Calculated properties

| Compound | Case | Functional | Remark | Result |
|---|---|---|---|---|
| BH3* dissociation to BH2* + H* on B/Mo(321) with 16.2 B atoms/nm² | simulation cell of 1.11 nm² in the surface plane | harmonic transition-state theory on r²SCAN+rVV10//rev-vdW-DF2 | the same calculation in rev-vdW-DF2 missed its lab check on clean surfaces' barriers; the barrier may be too high, as the path starts above the reactants' lowest state; the surface itself rearranges; the layer rearranges into a higher form than its reference, and a lower one may exist; the search may have missed a lower arrangement of the layer | log10 of the rate constant of the forward reaction in s⁻¹ at 200 °C 6.7; log10 of the rate constant of the forward reaction in s⁻¹ at 300 °C 7.9; log10 of the rate constant of the forward reaction in s⁻¹ at 400 °C 8.7; lg(k_rev/s⁻¹) at 300 °C, site-normalised, unit coverages 5.5; log10 of the fraction of gas-phase collisions with the surface that lead to reaction at 300 °C 0.0 |
| the reaction H2* → 2 H* on Ru(10-15) precovered with 14.8 H per nm² | 1.35 nm² cell | harmonic transition-state theory on rev-vdW-DF2 | this method missed its lab check on clean surfaces' barriers; an adsorbed state may be short-lived; it may split as it lands; the layer has a lower arrangement that the search missed | log10 of the rate constant of the forward reaction in s⁻¹ at 200 °C 12.9; log10 of the rate constant of the forward reaction in s⁻¹ at 300 °C 12.9; log10 of the rate constant of the forward reaction in s⁻¹ at 400 °C 13.0 |